{"formula": "cubic Al₂NSc₆", "sg": "Fm3̄m, no. 225", "xc": "r2SCAN+SOC", "formation energy per atom [eV/atom]": -0.8}